Computed values

Formula & Symmetry & Case & measured & Method & Remark & Result \\
\hline
tetragonal TaPd$_{5}$Al$_{4}$ & P4/mmm & - & - & DFT-r2SCAN & - & mean atomic volume 14.6 Å³/atom \\
rhombohedral In$_{3}$Al$_{2}$As$_{2}$Sb$_{3}$ & R3m & substitutional tin on the antimony site (site 1 of 3), x_Sn = 11.1% & - & DFT-PBEsol & doubtful & net spin magnetisation per cell 0.278 μB; highest spin moment of any atom 0.032 μB \\
Ga7P4As3 & Cm & - & - & TPSSh & - & computed widest gap in the density of states around E$_{F}$ 1.871 eV; computed energy separation between the highest filled and lowest empty states 1.871 eV \\
monoclinic Sc$_{6}$InAlN$_{8}$ & Cm & neutral scandium vacancy (site 5 of 6), cell size N$_{atoms}$ = 32 & - & DFT-HSE06 & - & computed widest gap in the density of states around E$_{F}$ 2.045 eV; computed energy separation between the highest filled and lowest empty states 0.000 eV \\
cubic YRhZn$_{4}$ & F-43m & - & - & DFT-PBEsol & - & hole effective mass (harmonic mean over directions) 0.138 mₑ; G$_{Hill}$ 65.80 GPa; VRH Young's modulus 167.7 GPa; elastic constant C$_{11}$ 215.6 GPa; elastic constant C$_{12}$ 78.03 GPa; elastic constant C$_{44}$ 63.87 GPa \\
LaGa3 & C2/m & (010) surface, 10.6 Å film & - & DFT-HSE06 & doubtful: it includes the strain energy of another functional's geometry & surface energy γ 1.01 J/m² \\
orthorhombic MgCd$_{2}$SSe$_{2}$ & Immm & - & - & BLYP & doubtful: it includes the strain energy of another functional's geometry & ΔH$_{f}$ -0.78 eV atom⁻¹ \\
MnIr$_{5}$ & - & film, in (010) orientation,, approximately 11 Å thick, with Pt on the outermost Ir sites & - & HISS & - & magnetization M 0.63 μB per atom \\
Sc3Hf4Zr4 & Immm & - & - & DFT-PBEsol & - & ΔH$_{f}$ 0.04 eV atom⁻¹ \\
monoclinic Mg$_{6}$Sn$_{5}$Bi & C2/m & substitutional zinc on the tin site (site 3 of 3), 1 in every 10 substituted & - & optB86b-vdW & doubtful: it includes the strain energy of another functional's geometry & substitution energy 0.28 eV \\
YZrAs & P4/nmm & (100) surface, 6.1 Å film & - & DFT-PBEsol & - & vacuum work function 3.58 eV \\
tetragonal Hf$_{6}$MoAl & I4/mmm & (100) face, 4.5-Å-thick slab & - & DFT-r2SCAN & - & vacuum work function 4.08 eV \\
cubic CuSbTe & P2$_{1}$3 & substitutional chlorine on the tellurium site, 1 in every 8 substituted & - & PET-OMAD-S (machine-learned potential) & - & substitution energy -0.25 eV \\
tetragonal HgCd$_{2}$ & I4/mmm & (001) face, 8.7-Å-thick slab & - & DFT-r2SCAN & doubtful & near-Fermi-level density of states (DOS, window half-width ≈ 0.2 eV) 0.296 states/eV per atom \\
SrCaZnS3 & Cmcm & - & - & SevenNet-0 (machine-learned potential) & - & mean atomic volume 23.7 Å³/atom \\
orthorhombic TiGeO$_{4}$ & P2$_{1}$2$_{1}$2 & substitutional gallium on the germanium site, 1 in every 8 substituted & - & DFT-HSE06 & doubtful: it includes the strain energy of another functional's geometry & substitution energy 2.20 eV \\
tetragonal YCu$_{4}$P$_{2}$ & P4$_{2}$/mnm & (001) face, 7.5-Å-thick slab & - & optB86b-vdW & doubtful: it includes the strain energy of another functional's geometry & surface energy γ 1.45 J/m² \\
orthorhombic InCu$_{3}$O$_{2}$ & Cmce & (110) face, 4.6-Å-thick slab & - & DFT-PBEsol & - & VBM depth below vacuum 4.54 eV \\
orthorhombic Cd$_{6}$SSe$_{5}$ & Cmmm & - & - & DFT-HSE06 & - & computed direct gap E$_{g}$,dir 1.175 eV \\
monoclinic Ca$_{3}$Hf$_{2}$TaN$_{6}$ & C2/m & substitutional zirconium on the hafnium site, 1 in every 6 substituted & - & DFT (LDA) & doubtful: it includes the strain energy of another functional's geometry & substitution energy 0.24 eV \\
orthorhombic HfTi$_{2}$Sb & Cmcm & - & - & DFT-PBEsol & - & mean atomic volume 19.0 Å³/atom \\
corundum-type indium oxide & R-3c & (0001) face, 9.7-Å-thick slab & In2O3 (Ia-3): electron affinity 4.5 eV & PBEsol+D3(BJ) & - & EA 4.81 eV \\
Ni$_{5}$GeAs$_{2}$ & - & film, in (001) orientation,, thickness ≈ 11 Å, indices referred to the ordered cell & - & DFT-r2SCAN & - & computed energy gap 0.00 eV \\
cubic CaRh$_{3}$O$_{4}$ & Pm-3n & substitutional fluorine on the oxygen site, 1 in every 16 substituted & - & DFT-r2SCAN & - & a 5.699 angstrom; ⟨d⟩ from the doped site to its 3 NNs 2.112 angstrom; volume change per atom 0.916 % \\
orthorhombic Mn$_{2}$Ni$_{5}$Si & Pbam & substitutional cobalt on the manganese site, 1 in every 8 substituted & - & DFT-HSE06 & - & near-Fermi-level density of states (DOS, window half-width ≈ 0.4 eV) 0.224 states/eV per atom; spin polarisation in the vicinity of the Fermi level 3.27 %; net spin magnetisation per cell 42.35 μB; highest spin moment of any atom 3.973 μB \\
cubic Cr$_{4}$SnS$_{8}$ & F-43m & (001) face, 10.0-Å-thick slab & - & HSE12s & - & magnetization M 0.92 μB per atom \\
Sr2OI2 & Ibam & Te substituting for I, 1 in 12 & - & r2SCAN+rVV10 & - & net spin magnetisation per cell 1 μB; highest spin moment of any atom 0.593 μB \\
orthorhombic Ti$_{2}$Mo$_{3}$Si$_{3}$ & Ibam & (100) face, 9.6-Å-thick slab & - & DFT-HSE06 & doubtful: it includes the strain energy of another functional's geometry & surface energy γ 2.92 J/m² \\
rhombohedral Mg$_{3}$AuZn$_{8}$ & R3m & substitutional gallium on the zinc site (site 2 of 4), x_Ga = 12.5% & - & DFT-r2SCAN & - & near-Fermi-level density of states (DOS, window half-width ≈ 0.4 eV) 0.228 states/eV per atom \\
tetragonal MnRh$_{5}$In$_{4}$ & P4/mmm & (101) face, 6.2-Å-thick slab & - & DFT-r2SCAN & - & magnetization M 0.47 μB per atom \\
monoclinic Ba$_{2}$ZnO$_{3}$ & C2/c & - & - & r2SCAN+rVV10 & - & ΔH$_{f}$ -2.52 eV atom⁻¹ \\
tetragonal AgCu$_{7}$ & P4/mmm & (110) face, 9.2-Å-thick slab & - & PET-OMat-S (machine-learned potential) & - & surface energy γ 1.36 J/m² \\